Calculated properties

| Compound | Symmetry | Case | Theory | Remark | Work function Φ [eV] |
|---|---|---|---|---|---|
| germanium(IV) oxide | - | (001) film, ca. 10 Å thick, outermost oxygen exchanged for tellurium | hybrid DFT (HSE06) | doubtful | 5.60 |
| MgLaNi2P2 (magnesium lanthanum nickel phosphide) | P-3m1 | (11-20) slab, t_film = 7.9 Å | N12 | - | 3.36 |
| (0001) intermetallic Mg4Zn3 surface | P63/m | t_film = 6.9 Å | optPBE-vdW | - | 3.96 |
| PtAgCu5Al | R3m | (11-20) surface, 6.2 Å film | vdW-DF-C09 | - | 4.73 |